Simulation summary

[r2SCAN+rVV10//rev-vdW-DF2] reaction Ru(acac)2(CO)2* + O* → Ru(acac)(CO)2* + CH3C(O)2CHC(CH3)O* on Ru(0001) precovered with 7.5 O per nm², 1.59 nm² cell, acac: acetylacetonate (remark: the same calculation in rev-vdW-DF2 missed its lab check on clean surfaces' barriers; the barrier may be too low, as DFT didn't follow the whole path; DFT didn't follow the whole path): activation energy relative to the separately adsorbed reactants = 2.36 eV
[optB88-vdW//rev-vdW-DF2] reaction Rh(EtCp)(cod)* + O* → Rh(cyclo[CCH2CH2CHCHCH2CH2CH])(EtCp)* + OH* on Rh(211) precovered with 7.9 O per nm², 1.78 nm² cell, cod: 1,5-cyclooctadiene (remark: the same calculation in rev-vdW-DF2 missed its lab check on clean surfaces' barriers; the layer rearranges into a higher form than its reference, and a lower one may exist; the barrier may be too high, as the path starts above the reactants' lowest state; the surface itself rearranges): activation energy relative to the separately adsorbed reactants = 1.73 eV
[r2SCAN+rVV10//rev-vdW-DF2] the reaction Ir(CH2CHCHCH2)(Cp)* + O* → Ir(Cp)* + CH2CHCHCH2O* on Ir(211) precovered with 7.7 O per nm², 1.82 nm² cell (remark: the same calculation in rev-vdW-DF2 missed its lab check on clean surfaces' barriers; the barrier may be too high, as the path starts above the reactants' lowest state; the barrier may be too low, as DFT didn't follow the whole path; DFT didn't follow the whole path): activation energy relative to the separately adsorbed reactants = 2.06 eV
[RPBE//rev-vdW-DF2] the reaction acac* + H2O2* → Hacac* + OOH* on Pt(111), Hacac: acetylacetone (enol), acac: acetylacetonate (remark: a lower minimum lies just before the saddle; the top lies below the separated reactants or products): activation energy relative to the separately adsorbed reactants = 0.09 eV
[RPBE//rev-vdW-DF2] surface step Al(CH₃)₂* + RuCl₄* → Al(CH₃)₂Cl* + RuCl₃* on the Al/Ru-terminated (110) face of RuAl: activation energy relative to the separately adsorbed reactants = 0.85 eV
[rev-vdW-DF2] reaction Zr(CH3CH(CH2)CH3)F3* + H* → ZrF3* + CH3CH(CH3)CH3* on Al-terminated D023-ZrAl3(110) (remark: this method missed its lab check): activation energy relative to the separately adsorbed reactants = 1.35 eV
[rev-vdW-DF2] reaction MoH2Cp2* + O* → MoH2(Cp)* + cyclo[CH(O)CHCHCHCH]* on Mo(110) (remark: this method missed its lab check; an adsorbate's ring lies on the surface, and has nearly left its metal): activation energy relative to the separately adsorbed reactants = 2.57 eV
[RPBE//rev-vdW-DF2] reaction ScBr* + H* → Sc* + HBr* on Sc/Si-terminated ScSi(010) (axes c < a < b) (remark: the path's real top is probably higher; a lower minimum lies just before the saddle; only an estimate, as no saddle converged): activation energy relative to the separately adsorbed reactants = 3.14 eV
[rev-vdW-DF2] reaction Cu(dmap)* + H* → Cu* + Hdmap* on Al/Cu-terminated θ-CuAl2(101), Hdmap: 1-dimethylamino-2-propanol, dmap: 1-dimethylamino-2-propoxide (remark: this method missed its lab check; the surface itself rearranges; only an estimate, as no saddle converged): activation energy relative to the separately adsorbed reactants = 1.47 eV
[RPBE//rev-vdW-DF2] the reaction Ti(N(CH3)2)3(Cp)* + H* → Ti(N(CH3)2)3* + CpH* on Si-terminated C49-TiSi2(021) (axes a < c < b) (remark: the path may rise further; only an estimate, as no saddle converged): activation energy relative to the separately adsorbed reactants = 1.98 eV